Calculated properties

With r2SCAN+rVV10, we obtain for the etch step *ZnF + HCl(g) → *ZnF-Cl + H (on 1 F) (HCl splitting its H-Cl bond) on fluorinated wurtzite ZnO(0001), with 5.6 bridging F per nm² (at a site with one O that starts bonded to Zn at 1.94, Zn at 2.01, Zn at 2.04 and Zn at 2.05 Å, 1.08 nm² cell) (remark: the polar slab has an unscreened field) a Zn–Cl distance of the newly created bond at the product geometry of 2.54 Å.